Calculated properties

Task: estimate the r²SCAN+rVV10 result for AlMe2Cl adsorbed on hydroxylated monoclinic ZrO2(-111), with 4.5 bridging OH per nm² (coverage 0.75 per nm², intact) (remark: partly dissociated, with a bond stretched by over 18%; a bond of the surface opens).
Answer: closest bonding distance of adsorbate Cl to surface Zr 2.74 angstrom, closest bonding distance of adsorbate Al to surface O 1.86 angstrom, shortest hydrogen bond donated by surface O-H groups, H···Cl distance 2.26 angstrom, maximum change in Al–Cl bond length upon adsorption 0.500 angstrom and maximum change in Al–C bond length upon adsorption 0.057 angstrom